First-principles data

Crystal & System & Method & Remark & In 1s binding energy shift without final-state effects, relative to the In average in the defect-free film [eV] & In 1s BE shift (initial state only, same atom, defective minus pristine) [eV] \\
\hline
a-InGaO (In:Ga = 3:1) & In atom (bonded to 6 O; 3.09 Å from the defect) at interstitial H (charge +1; as a hydroxyl; nearest metals Ga at 2.4 Å, In at 2.6 Å, In at 2.7 Å, In at 2.9 Å and In at 3.1 Å) & DFT-r2SCAN & not checked against measurements; a learned potential made the glass; without the cell's charged background, about 0.2 eV higher per unit of positive charge; with the core hole its sign may differ & -0.18 & 0.07 \\
a-InZnO (In:Zn = 2:1) & In atom (bonded to 4 O; to 5 O without the defect; 2.31 Å from the defect) at an O vacancy (charge +2; the missing O was bonded to 3 In and 1 Zn; nearest metals In at 2.3 Å, In at 2.3 Å, In at 2.6 Å, Zn at 2.7 Å and In at 3.3 Å) & DFT-r2SCAN & not checked against measurements; a learned potential made the glass; includes a lasting rearrangement of the glass; without the cell's charged background, about 0.2 eV higher per unit of positive charge; with the core hole its sign may differ & 0.05 & 0.41 \\
a-InGaO (In:Ga = 2:1) & In atom (bonded to 5 O; to 6 O without the defect; 2.31 Å from the defect) at an O vacancy (charge 0; the missing O was bonded to 4 In; nearest metals In at 1.7 Å, In at 1.9 Å, In at 2.3 Å, In at 2.4 Å and Ga at 3.5 Å) & DFT-r2SCAN & not checked against measurements; a learned potential made the glass; it may ionize in a larger cell; with the core hole its sign may differ & 0.02 & 0.38 \\
a-InGaO (In:Ga = 1:1) & In atom (bonded to 5 O; 3.84 Å from the defect) (the lower in shift of 2 such) at an O vacancy holding one H (charge +1; as H on metal; the missing O was bonded to 1 In and 2 Ga; nearest metals Ga at 1.6 Å, In at 2.1 Å, Ga at 2.1 Å, In at 3.5 Å and Ga at 3.7 Å) & DFT-r2SCAN & not checked against measurements; a learned potential made the glass; without the cell's charged background, about 0.2 eV higher per unit of positive charge; with the core hole its sign may differ & -0.10 & 0.09 \\
amorphous indium gallium zinc oxide with an atomic ratio of In:Ga:Zn = 1:4:1 & In atom (with a share of the trapped electrons; neighbours O at 2.19 and 2.22 Å; nearest metal Ga at 3.28 Å; 2.49 Å from the defect) at an O vacancy holding one H (charge -1; as H on metal; the missing O was bonded to 1 In and 2 Ga; nearest metals Ga at 1.8 Å, Ga at 2.0 Å, In at 2.5 Å, Zn at 3.3 Å and Ga at 3.4 Å) & DFT-r2SCAN & not checked against measurements; a learned potential made the glass; it may ionize in a larger cell; metals trap two of the electrons, and in HSE06 such forms are almost never as stable as charge +1; without the cell's charged background, about 0.2 eV higher per unit of positive charge; with the core hole its sign may differ & -0.39 & -0.54 \\
a-InZnO (In:Zn = 5:1) & In atom (bonded to 6 O; 2.95 Å from the defect) at interstitial H (charge -1; as a hydroxyl; nearest metals In at 2.6 Å, In at 2.6 Å, In at 2.7 Å, Zn at 2.9 Å and In at 2.9 Å) & DFT-r2SCAN & not checked against measurements; a learned potential made the glass; it may ionize in a larger cell; metals trap two of the electrons, and in HSE06 such forms are almost never as stable as charge +1; includes a lasting rearrangement of the glass; without the cell's charged background, about 0.2 eV higher per unit of positive charge; with the core hole its sign may differ & -0.04 & 0.29 \\
amorphous indium gallium zinc oxide with an atomic ratio of In:Ga:Zn = 3:1:1 & In atom (bonded to 5 O; 3.37 Å from the defect) at an O vacancy (charge +2; the missing O was bonded to 2 In and 1 Ga; nearest metals Ga at 1.7 Å, In at 2.1 Å, In at 2.3 Å, In at 3.2 Å and Ga at 3.3 Å) & DFT-r2SCAN & not checked against measurements; a learned potential made the glass; without the cell's charged background, about 0.2 eV higher per unit of positive charge; with the core hole its sign may differ & -0.13 & -0.10 \\
amorphous indium gallium zinc oxide with an atomic ratio of In:Ga:Zn = 2:3:1 & In atom (bonded to 5 O; to 6 O without the defect; 3.58 Å from the defect) at interstitial H (charge -1; as a hydroxyl; nearest metals Zn at 2.4 Å, Ga at 2.6 Å, In at 2.7 Å, In at 2.8 Å and Ga at 3.0 Å) & DFT-r2SCAN & not checked against measurements; a learned potential made the glass; it may ionize in a larger cell; metals trap two of the electrons, and in HSE06 such forms are almost never as stable as charge +1; without the cell's charged background, about 0.2 eV higher per unit of positive charge; with the core hole its sign may differ & 0.37 & 0.41 \\
amorphous indium gallium zinc oxide with an atomic ratio of In:Ga:Zn = 3:2:1 & In atom (bonded to 5 O; to 6 O without the defect; 3.41 Å from the defect) at interstitial H (charge -1; as a hydroxyl; nearest metals Ga at 2.4 Å, In at 2.7 Å, Ga at 2.8 Å, Ga at 3.0 Å and Ga at 3.0 Å) & DFT-r2SCAN & not checked against measurements; a learned potential made the glass; metals trap two of the electrons, and in HSE06 such forms are almost never as stable as charge +1; without the cell's charged background, about 0.2 eV higher per unit of positive charge; with the core hole its sign may differ & -0.10 & -0.07 \\
amorphous indium gallium zinc oxide with an atomic ratio of In:Ga:Zn = 10:1:1 & In atom (with a share of the trapped electrons; neighbours O at 2.14, 2.20, 2.22 and 2.35 Å; nearest metal In at 2.92 Å; 1.78 Å from the defect) at an O vacancy with one H 2.1 Å away (charge -1; as H on metal; the missing O was bonded to 3 In and 1 Zn; the metals nearest to the vacant site are In at 1.6 Å, In at 1.8 Å, Zn at 2.4 Å, In at 2.8 Å and In at 3.5 Å) & DFT-r2SCAN & not checked against measurements; a learned potential made the glass; it may ionize in a larger cell; metals trap two of the electrons, and in HSE06 such forms are almost never as stable as charge +1; without the cell's charged background, about 0.2 eV higher per unit of positive charge; with the core hole its sign may differ & 0.31 & 0.39 \\
a-InGaO (In:Ga = 1:5) & In atom (bonded to 6 O; 3.77 Å from the defect) at an O vacancy holding one H (charge -1; as H on metal; the missing O was bonded to 1 In and 2 Ga; nearest metals In at 1.8 Å, Ga at 2.0 Å, Ga at 2.2 Å, Ga at 3.3 Å and Ga at 3.5 Å) & DFT-r2SCAN & not checked against measurements; a learned potential made the glass; metals trap two of the electrons, and in HSE06 such forms are almost never as stable as charge +1; without the cell's charged background, about 0.2 eV higher per unit of positive charge; with the core hole its sign may differ & -0.31 & 0.00 \\
a-InZnO (In:Zn = 1:3) & In atom (bonded to 5 O; to 4 O without the defect; 2.82 Å from the defect) at two interstitial H from a split H2 (charge 0; as one H on metal and a hydroxyl; the metals nearest to either H are Zn at 1.6 Å, Zn at 1.7 Å, Zn at 2.5 Å, Zn at 2.5 Å and In at 2.7 Å) & DFT-r2SCAN & not checked against measurements; a learned potential made the glass; includes a lasting rearrangement of the glass; with the core hole its sign may differ & 0.23 & -0.06 \\